Ba2N2I (C2/c)
functional: r2SCAN+rVV10
mean Bader charge (Ba): 1.32 e
mean Bader charge (N): -0.92 e
mean Bader charge (I): -0.80 e

monoclinic Na$_{2}$Te$_{2}$O$_{5}$ (sodium ditellurite) (C2/c, monoclinic)
functional: DFT-r2SCAN
mean Bader charge (Na): 0.89 e
mean Bader charge (Te): 2.30 e
mean Bader charge (O): -1.28 e

Na2CeI6 (R-3)
functional: r2SCAN+rVV10
mean Bader charge (Na): 0.86 e
mean Bader charge (Ce): 1.87 e
mean Bader charge (I): -0.60 e

hexagonal Co12 P7 Sr2 (P$\bar{6}$, hexagonal)
functional: DFT-r2SCAN
mean Bader charge (Sr): 1.28 e
mean Bader charge (Co): 0.17 e
mean Bader charge (P): -0.66 e

GeCl4 (P21/c)
functional: r2SCAN+rVV10
mean Bader charge (Ge): 1.96 e
mean Bader charge (Cl): -0.49 e

Cs4LiNp3O12 (I4/mmm)
functional: r2SCAN+U
mean Bader charge (Cs): 0.85 e
mean Bader charge (Li): 0.95 e
mean Bader charge (Np): 2.85 e
mean Bader charge (O): -1.08 e

Ba2ScSnO6 (Fm-3m)
functional: DFT-r2SCAN
mean Bader charge (Ba): 1.59 e
mean Bader charge (Sc): 2.10 e
mean Bader charge (Sn): 2.55 e
mean Bader charge (O): -1.30 e

monoclinic C3 La2 Mn2 (C2/m, monoclinic)
functional: DFT-r2SCAN
mean Bader charge (La): 1.50 e
mean Bader charge (Mn): 0.82 e
mean Bader charge (C): -1.55 e

half-Heusler TaRuSb
functional: DFT-r2SCAN
mean Bader charge (Ta): 1.33 e
mean Bader charge (Ru): -1.21 e
mean Bader charge (Sb): -0.12 e

monoclinic Cl5 Hg2 Rb1 (P2$_{1}$/m, monoclinic)
functional: r2SCAN+rVV10
mean Bader charge (Rb): 0.89 e
mean Bader charge (Hg): 0.87 e
mean Bader charge (Cl): -0.53 e

rhombohedral Fe2 La1 O6 Sr1 (R32, rhombohedral)
functional: r2SCAN+U
mean Bader charge (Sr): 1.62 e
mean Bader charge (La): 2.17 e
mean Bader charge (Fe): 1.95 e
mean Bader charge (O): -1.28 e

C9H13N3OSSn (P21)
functional: r2SCAN+rVV10
mean Bader charge (N): -1.02 e
mean Bader charge (H): 0.04 e
mean Bader charge (Sn): 1.80 e
mean Bader charge (C): 0.13 e
mean Bader charge (O): -0.72 e
mean Bader charge (S): 0.30 e

orthorhombic Mn3 Pd2 Pt3 (Cmmm, orthorhombic)
functional: DFT-r2SCAN
mean Bader charge (Mn): 0.96 e
mean Bader charge (Pd): -0.39 e
mean Bader charge (Pt): -0.70 e

rhombohedral Pr1 Rb1 S2 (R$\bar{3}$m, rhombohedral)
functional: r2SCAN+rVV10
mean Bader charge (Rb): 0.80 e
mean Bader charge (Pr): 1.97 e
mean Bader charge (S): -1.39 e

tetragonal Ga4 Pt1 Rh3 Sr2 (P$\bar{4}$m2, tetragonal)
functional: DFT-r2SCAN
mean Bader charge (Sr): 1.41 e
mean Bader charge (Rh): -0.97 e
mean Bader charge (Pt): -1.09 e
mean Bader charge (Ga): 0.29 e

monoclinic B1 Br1 Cd1 F4 (C2/m, monoclinic)
functional: r2SCAN+rVV10
mean Bader charge (Cd): 1.35 e
mean Bader charge (B): 2.52 e
mean Bader charge (Br): -0.46 e
mean Bader charge (F): -0.85 e

tetragonal Fe5 Ir4 (I4/mmm, tetragonal)
functional: DFT-r2SCAN
mean Bader charge (Fe): 0.54 e
mean Bader charge (Ir): -0.67 e

rhombohedral Ag2 C1 Sc2 (R$\bar{3}$m, rhombohedral)
functional: DFT-r2SCAN
mean Bader charge (Sc): 1.63 e
mean Bader charge (Ag): -0.52 e
mean Bader charge (C): -2.22 e

orthorhombic ZnInGaO$_{4}$ (indium gallium zinc oxide) (Cmcm, orthorhombic)
functional: DFT-r2SCAN
mean Bader charge (Zn): 1.30 e
mean Bader charge (In): 1.99 e
mean Bader charge (Ga): 1.91 e
mean Bader charge (O): -1.30 e

tetragonal Bi2 Ga2 Zn1 (P4/mbm, tetragonal)
functional: DFT-r2SCAN
mean Bader charge (Zn): -0.04 e
mean Bader charge (Ga): 0.03 e
mean Bader charge (Bi): -0.02 e

orthorhombic Ag1 Cs1 S4 (P2$_{1}$2$_{1}$2$_{1}$, orthorhombic)
functional: r2SCAN+rVV10
mean Bader charge (Cs): 0.83 e
mean Bader charge (Ag): 0.38 e
mean Bader charge (S): -0.30 e

monoclinic Ba2 Mn1 O8 P2 (P2$_{1}$/c, monoclinic)
functional: r2SCAN+U
mean Bader charge (Ba): 1.68 e
mean Bader charge (Mn): 1.59 e
mean Bader charge (P): 3.86 e
mean Bader charge (O): -1.58 e

orthorhombic Ir2 Pt1 V1 (Ama2, orthorhombic)
functional: DFT-r2SCAN
mean Bader charge (V): 1.41 e
mean Bader charge (Ir): -0.43 e
mean Bader charge (Pt): -0.55 e

tetragonal Mg1 Ti2 Zr1 (P4mm, tetragonal)
functional: DFT-r2SCAN
mean Bader charge (Mg): 1.13 e
mean Bader charge (Zr): -0.66 e
mean Bader charge (Ti): -0.23 e